DFT results

PET-OMat-S (machine-learned potential) predicts that VMnAl2B2 in Amm2 has a bulk elastic modulus of 161 GPa.
PET-OMat-S (machine-learned potential) gives Pt3Ni6TaTi2 in Pmm2, #25 a bulk elastic modulus of 211 GPa.